First-principles data

Zr6C3O2 in C2/m, neutral Zr vacancy (site 2 of 2), 33-atom cell
functional: r²SCAN
mean outward relaxation of the nearest neighbours around the defect: 0.101 angstrom
maximum host-atom displacement: 0.141 angstrom

SrRhGe$_3$(100) in I4mm, slab thickness = 4.4 Å
functional: LDA
electronic DOS in a window of about ±0.2 eV centered on the Fermi energy: 0.692 states/eV per atom

Sr$_2$ZnS$_3$ in Pnma, arsenic dopant on a sulfur site (AsS) (site 2 of 3), site fraction 1/24
functional: SOGGA
remark: doubtful: it includes the strain energy of another functional's geometry
energy of substitution: 3.12 eV

vysotskite (PdS) in P4$_2$/m, zinc dopant on a palladium site (ZnPd) (site 3 of 3), site fraction 1/16
functional: GAM
remark: doubtful: it includes the strain energy of another functional's geometry
energy of substitution: -0.20 eV

Fe$_2$Pt$_5$Pd$_5$ in C2/m, zinc dopant on a palladium site (ZnPd) (next to 2 Fe, 4 Pd and 6 Pt), site fraction 1/15
functional: PBEsol
electronic DOS in a window of about ±0.4 eV centered on the Fermi energy: 0.934 states/eV per atom
spin polarization near E$_F$: -12.63 %
total spin moment per cell: 26.17 μ_B
maximum spin magnetic moment on a single atom: 3.240 μ_B

LaNiGe2 in Pnma, (001) surface, 10.5 Å film
functional: PBEsol
electronic DOS in a window of about ±0.2 eV centered on the Fermi energy: 0.621 states/eV per atom

InGa$_2$As$_2$Sb(010) in Cm, slab thickness = 10.5 Å
functional: r²SCAN
surface energy σ: 0.58 J/m^2

MgV$_4$O$_{10}$ in Amm2, tungsten dopant on a vanadium site (W$_{V}$) (9-fold site), site fraction 1/12
functional: MS0
remark: doubtful: it includes the strain energy of another functional's geometry
energy of substitution: 1.88 eV

NiCu$_5$Al$_4$ in Cm
functional: r²SCAN
electronic DOS in a window of about ±0.4 eV centered on the Fermi energy: 0.304 states/eV per atom

Fe7Pt6Pd in P4/mmm, Ru substituting for Fe (site 1 of 4), 14.3% Ru
functional: LDA
electronic DOS in a window of about ±0.4 eV centered on the Fermi energy: 0.944 states/eV per atom
spin polarization near E$_F$: -25.88 %
total spin moment per cell: 18.79 μ_B
maximum spin magnetic moment on a single atom: 2.878 μ_B

HgTl, (110) film, ~11 Å thick, outermost Hg replaced by Li
functional: PBEsol+D3(BJ)
work function: 3.49 eV

Cs2NaLiGe2F12 in C2
functional: AM05
remark: doubtful: it includes the strain energy of another functional's geometry
ΔH$_{mix}$ relative to CsLiGeF$_6$ (P312) and CsNaGeF$_6$ (P312): 3.013 meV atom⁻¹

Zr$_4$CN(110) in I4$_1$md, slab thickness = 10.8 Å
functional: PBEsol
theoretical band gap E$_g$: 0.00 eV

HfNi3Ge2 in P63/mmc, neutral Hf vacancy, 36-atom cell, from the pure elements
functional: BEEF-vdW
remark: doubtful: it includes the strain energy of another functional's geometry
formation enthalpy: 2.61 eV

Y$_2$CuTe, (010) film, approximately 11 Å thick, indexed in the ordered unit cell, with Se on the outermost Te sites
functional: HSE06
work function: 3.08 eV

Nb$_2$WReSe$_8$ in Pmm2
functional: rVV10
electronic DOS in a window of about ±0.4 eV centered on the Fermi energy: 0.545 states/eV per atom
maximum spin magnetic moment on a single atom: 0.000 μ_B